PBE+D4 gives an ultrathin sheet of rhombohedral Bi2Te2Se (space group R-3m) (2 ML) a conduction band minimum below the vacuum level of 4.5 eV.

DFT-LDA predicts that the (100) surface of Si2CN4 (space group Aea2) (11.0 Å film) has a conduction band minimum below the vacuum level of 3.2 eV.

hybrid DFT (HSE06) predicts that the (110) surface of InAlN2 (space group I-42d) (9.9 Å film) has a conduction band minimum below the vacuum level of 3.8 eV.

PBEsol+D3 predicts that a (11-20) slab of rhombohedral AuLaO2 (space group R-3m) (3.9 Å thick layer) has a conduction band minimum below the vacuum level of 1.4 eV.

rev-vdW-DF2 gives a sheet of Ge2SSe (space group Pmc21) (3 layers) (remark: doubtful) a conduction band minimum below the vacuum level of 3.7 eV.

DFT (r2SCAN) predicts that the (11-20) surface of AlBAsSb (space group R3m) (5.8 Å film) has a conduction band minimum below the vacuum level of 4.1 eV.

DFT (PBE) predicts that a (010) slab of monoclinic ordered Ga0.4Al0.6Sb (space group Cm) (8.8 Å thick layer) has a conduction band minimum below the vacuum level of 4.0 eV.

revPBE+D3(BJ) predicts that an ultrathin sheet of monoclinic ordered Sn0.75Ge0.25Se2 (space group P2/m) (1 ML) has a conduction band minimum below the vacuum level of 5.2 eV.

DFT (r2SCAN) predicts that a (11-20) slab of rhombohedral ordered Cd0.5Hg0.5S0.5Se0.5 (space group R3m) (6.5 Å thick layer) has a conduction band minimum below the vacuum level of 4.3 eV.

RPBE gives an ultrathin sheet of α-plumbous oxide (space group P4/nmm) (3 ML) a conduction band minimum below the vacuum level of 2.2 eV.

WC predicts that a (11-20)-oriented film of ordered Mg0.5Cd0.5S (approx. thickness: 8 Å, orientation: {110} (parent cubic basis)) has a conduction band minimum below the vacuum level of 3.9 eV.

PBE+D3(BJ) gives a sheet of Sb2Se3 (space group Pnma) (4 layers) a conduction band minimum below the vacuum level of 4.2 eV. Measurements on Sb2Se3 (Pnma) find an electron affinity of 4.15 eV.

HSE06@PBE predicts that a (11-20)-oriented film of potassium bismuth disulfide (~10 Å thick, outermost K replaced by Rb) has a conduction band minimum below the vacuum level of 2.7 eV.

SCAN gives the (11-20) surface of HgZnSeTe (space group P3m1) (8.6 Å film) a conduction band minimum below the vacuum level of 4.4 eV.

hybrid DFT (HSE06) predicts that an ultrathin sheet of platinum disulphide has a conduction band minimum below the vacuum level of 4.4 eV.

HSE06@PBE predicts that a (11-20) slab of trigonal SbPbAsO6 (space group P312) (10.4 Å thick layer) has a conduction band minimum below the vacuum level of 4.1 eV.

rev-vdW-DF2 gives a (001) slab of orthorhombic sodium magnesium trifluoride (space group Pnma) (8.0 Å thick layer) a conduction band minimum below the vacuum level of 2.4 eV.

RPBE+D3 predicts that an ultrathin sheet of monoclinic ordered In0.5Ga0.5Se (space group C2/m) (4 ML) has a conduction band minimum below the vacuum level of 4.1 eV.

DFT (PBE) predicts that a (110) slab of orthorhombic ordered Ge0.5Si0.5O2 (space group C222_1) (10.2 Å thick layer) has a conduction band minimum below the vacuum level of 4.4 eV.

AM05 gives a (10-10) slab of wurtzite cadmium(II) telluride (12.1 Å thick layer) a conduction band minimum below the vacuum level of 4.0 eV. In experiments on CdTe (cubic, F-43m), the electron affinity is 4.4 eV.

rev-vdW-DF2 gives a (010) slab of monoclinic GeSi2N4 (space group P2_1/m) (7.4 Å thick layer) a conduction band minimum below the vacuum level of 5.0 eV.

DFT (PBEsol) gives the (11-20) surface of wurtzite InSb (space group P63mc) (4.6 Å film) a conduction band minimum below the vacuum level of 3.7 eV. Measurements on InSb (phase not stated) find an electron affinity of 4.59 eV (77 K).

PBE+D3(BJ) predicts that a (100) slab of tetragonal InGa2PAs2 (space group I-4m2) (6.1 Å thick layer) has a conduction band minimum below the vacuum level of 4.7 eV.

hybrid DFT (HSE06) gives a (11-20) slab of trigonal SnAlSrH (space group P3m1) (4.5 Å thick layer) a conduction band minimum below the vacuum level of 3.2 eV.

DFT-LDA gives a (001) slab of monoclinic gallium sesquioxide (22.3 Å thick layer) a conduction band minimum below the vacuum level of 5.8 eV. Experiment gives Ga2O3 (C2/m) an electron affinity of 4 eV.

DFT-LDA predicts that a (100) slab of tetragonal ordered Mg0.75Zn0.25O (space group I4/mmm) (6.4 Å thick layer) has a conduction band minimum below the vacuum level of 2.6 eV.

DFT (PBE) gives the (0001) surface of h-MgO (space group P63/mmc) (6.3 Å film) a conduction band minimum below the vacuum level of 2.3 eV. Experimentally, MgO (Fm-3m) has an electron affinity of 1 eV.

DFT (r2SCAN) gives an ultrathin sheet of ordered GeS0.25Se0.75 a conduction band minimum below the vacuum level of 3.2 eV.

HSE06@PBE gives a sheet of Si3H (space group P-3m1) (1 layer) a conduction band minimum below the vacuum level of 3.4 eV.

hybrid DFT (HSE06) predicts that a (100) slab of tetragonal Be4CdSe5 (space group I-4m2) (7.4 Å thick layer) has a conduction band minimum below the vacuum level of 3.2 eV.

DFT-LDA predicts that a (110) slab of tetragonal InSc2Y2N5 (space group I4/mmm) (7.1 Å thick layer) has a conduction band minimum below the vacuum level of 3.1 eV.

DFT (PBE) predicts that the (11-20) surface of BeCdSSe (space group R3m) (7.7 Å film) has a conduction band minimum below the vacuum level of 3.7 eV.